{"compound": "lithium copper silver chloride (LiCu₂AgCl₄)", "space_group": "I4̄", "method": "PET-OMAD-S (machine-learned potential)", "enthalpy of formation [eV atom⁻¹]": -0.76}
{"compound": "Nb₂CuCS₂", "space_group": "P3m1", "system": "tungsten replacing niobium (3-fold site), on 1 of 8 sublattice sites", "method": "DFT-HSE06", "density of states within about 0.4 eV of the Fermi energy [states/eV per atom]": 0.208}
{"compound": "ordered InSe₁.₂₅S₀.₇₅", "space_group": "Cm", "method": "HSE06+D3(BJ)", "calculated band gap [eV]": 0.99}
{"compound": "(010)-oriented C54 RuAl₂ surface", "system": "6.0 Å slab", "method": "DFT-r2SCAN", "surface energy [J m-2]": 2.57}
{"compound": "(100)-oriented Cu₂GeSTe₂ surface", "space_group": "Imm2", "system": "4.2 Å slab", "method": "r2SCAN+SOC", "remark": "doubtful: it includes the strain energy of another functional's geometry", "surface energy [J m-2]": 0.28}
{"compound": "Ta₃Nb₂Fe intermetallic", "space_group": "Cmmm", "system": "neutral tantalum-on-niobium antisite defect, calculated in a cell of 24 atoms", "method": "r2SCAN+rVV10", "density of states within about 0.4 eV of the Fermi energy [states/eV per atom]": 1.034, "spin polarization near the Fermi level [%]": 7.11, "maximum site-projected spin moment [μ_B]": 1.890}
{"compound": "In2PAs", "space_group": "Cm", "system": "Fe substituting for In (site 1 of 8), 1 in 16", "method": "DFT-r2SCAN", "calculated largest eigenvalue gap in the neighborhood of the Fermi level [eV]": 0.333, "calculated energy of the lowest unoccupied state relative to the highest occupied state [eV]": 0.333}
{"compound": "lanthanum iron aluminum oxide (LaFe₂AlO₆)", "space_group": "Imm2", "method": "CHGNet 0.3.0 (machine-learned potential)", "bulk modulus B [GPa]": 156}
{"compound": "MgTiIrGa intermetallic", "space_group": "F4̄3m", "method": "DFT-HSE06", "calculated largest eigenvalue gap in the neighborhood of the Fermi level [eV]": 1.646, "calculated energy of the lowest unoccupied state relative to the highest occupied state [eV]": 1.646}
{"compound": "MgLa₃Al₂ intermetallic", "space_group": "P4/mmm", "system": "(110) surface, 7.9 Å slab", "method": "PET-MAD-S 1.6 (machine-learned potential)", "surface energy [J m-2]": 0.86}
{"compound": "nickel gallium oxide (Ni₂GaO₄)", "space_group": "I4₁/amd", "system": "platinum replacing nickel, on 1 of 8 sublattice sites", "method": "DFT-PBEsol", "substitution energy E_sub [eV]": 1.23}
{"compound": "(100)-oriented ordered In₀.₈Ga₀.₂P surface", "space_group": "I4̄m2", "system": "8.2 Å slab", "method": "DFT-HSE06", "calculated band gap [eV]": 1.93, "measured": "bulk In0.8Ga0.2P (alloy, F-43m): band gap = 1.54 eV (single crystal, 300 K, direct, absorption)"}
{"compound": "copper cadmium gallium sulfide (CuCdGaS₃)", "space_group": "Cm", "system": "oxygen replacing sulfur (next to 2 Cd, 1 Cu and 1 Ga), on 1 of 18 sublattice sites", "method": "DFT-PBEsol", "substitution energy E_sub [eV]": -0.80}
{"compound": "RuO2", "space_group": "Pa-3", "system": "C substituting for O, 1 in 16", "method": "DFT-HSE06", "remark": "doubtful: the cell isn't fully relaxed", "density of states within about 0.4 eV of the Fermi energy [states/eV per atom]": 0.288}
{"compound": "strontium calcium selenide (SrCa₅Se₆)", "space_group": "C2/m", "system": "arsenic replacing selenium (site 1 of 2), on 1 of 18 sublattice sites", "method": "HLE17", "remark": "doubtful: differences from other cells or methods may come from unequal k-meshes, smearings or other settings", "maximum site-projected spin moment [μ_B]": 0.383}
{"compound": "cobalt silicide (Co₃Si₂)", "space_group": "P6̄m2", "system": "neutral vacant cobalt site (next to 5 Co and 6 Si), 30-atom cell, Co-rich growth conditions", "method": "DFT-r2SCAN", "remark": "doubtful: the cells may differ in a second way, such as a distortion that only some of them made, so their differences needn't come from the stated change", "energy of formation [eV]": 1.38}
{"compound": "BiSO3F", "space_group": "P21/m", "system": "(110) surface, 7.6 Å film", "method": "HSEsol+SOC", "calculated direct gap Eg,dir [eV]": 3.852}
{"compound": "Ge2SnCl4F4", "space_group": "C2/m", "method": "vdW-DF3-opt1", "remark": "doubtful: it includes the strain energy of another functional's geometry", "Ge₂SnF₈–Ge₂SnCl₈ mixing energy (C2/m endmembers as reference) [meV/atom]": 11.75}
{"compound": "zirconium iridium arsenide (ZrIrAs)", "space_group": "P6̄2m", "system": "(101̄0) surface, 11.4 Å slab", "method": "PET-MAD-S 1.6 (machine-learned potential)", "surface energy [J m-2]": 1.87}
{"compound": "TiRh₅ intermetallic", "space_group": "Cmmm", "system": "(100) surface, 5.7 Å slab", "method": "PET-OMAD-S (machine-learned potential)", "surface energy [J m-2]": 2.57}
{"compound": "Co₅Ni₂Ga intermetallic", "space_group": "Amm2", "system": "neutral nickel-on-cobalt antisite defect (site 1 of 3), 32-atom host supercell, chemical potentials taken from the elemental phases", "method": "DFT-r2SCAN", "energy of formation [eV]": 0.00}
{"compound": "cesium silver chloride (Cs₂AgCl₇)", "space_group": "I4/mmm", "method": "DFT-HSE06", "enthalpy of formation [eV atom⁻¹]": -0.99}
{"compound": "HgGa₂Se₂Te₂", "space_group": "C2", "system": "neutral interstitial argon atom, calculated in a cell of 35 atoms", "method": "DFT-HSE06", "calculated largest eigenvalue gap in the neighborhood of the Fermi level [eV]": 1.451, "calculated energy of the lowest unoccupied state relative to the highest occupied state [eV]": 1.451}
{"compound": "wurtz-stannite Cu₂CdSiS₄", "system": "arsenic replacing sulfur (site 1 of 3), on 1 of 16 sublattice sites", "method": "HSE12s", "calculated largest eigenvalue gap in the neighborhood of the Fermi level [eV]": 1.440, "calculated energy of the lowest unoccupied state relative to the highest occupied state [eV]": 0.696, "M_tot per cell [μ_B]": 1, "maximum site-projected spin moment [μ_B]": 0.240, "measured": "undoped Cu2CdSiS4 (orthorhombic, Pmn21): band gap = 2.45 eV"}
{"compound": "BaPt₂Zn₄ intermetallic", "space_group": "P4₂/mnm", "system": "gold replacing platinum, on 1 of 8 sublattice sites", "method": "r2SCAN+SOC", "substitution energy E_sub [eV]": 0.54}
{"compound": "NbNiSi", "space_group": "Pnma", "system": "(001) surface, 14.0 Å film", "method": "PET-OMat-S (machine-learned potential)", "surface energy [J m-2]": 2.54}
{"compound": "MgPb4S4Se", "space_group": "Imm2", "system": "(100) surface, 4.1 Å film", "method": "DFT-HSE06", "E_vac − E_VBM [eV]": 5.19}
{"compound": "strontium titanium oxide (Sr₂Ti₂O₅)", "space_group": "P4/mmm", "system": "neutral vacant oxygen site (site 1 of 2), calculated in a cell of 36 atoms", "method": "WC", "density of states within about 0.4 eV of the Fermi energy [states/eV per atom]": 0.370}
{"compound": "ramsdellite TiO2", "space_group": "Pnma", "system": "Gd substituting for Ti, 1 in 8", "method": "DFT-r2SCAN", "substitution energy E_sub [eV]": 2.73}
{"compound": "Sc₄Pd₂NiZn intermetallic", "space_group": "R3̄m", "system": "(112̄0) surface, 4.6 Å slab", "method": "DFT-r2SCAN", "surface energy [J m-2]": 1.26}
{"compound": "hafnium platinum sulfide (HfPt₃S₈)", "space_group": "C2/m", "system": "free-standing 2D crystal, 2L", "method": "r2SCAN+D3(BJ)", "calculated direct gap Eg,dir [eV]": 1.215}
{"compound": "Fe₂Pd₅Au intermetallic", "space_group": "Pbam", "method": "MS0", "density of states within about 0.4 eV of the Fermi energy [states/eV per atom]": 0.740, "spin polarization near the Fermi level [%]": -48.80, "maximum site-projected spin moment [μ_B]": 3.451}